First-principles data

compound & system & method & Ir-H distance (breaking bond) [angstrom] & Mayer bond order of the scissile iridium–hydrogen bond & H-Cl distance (breaking bond) [angstrom] & Mayer bond order of the scissile hydrogen–chlorine bond & length of the forming Ir–Cl bond [angstrom] & Mayer bond order (MBO) of the Ir–Cl bond being formed \\
\hline
first-order saddle point on the gas-phase protolysis pathway from IrH(PF3)4 + HCl to IrCl(PF3)4 + H2 & reaction path with 2S+1 = 1 & ωB97X-D3(BJ) & 1.72 & 0.45 & 1.74 & 0.32 & 2.56 & 0.43 \\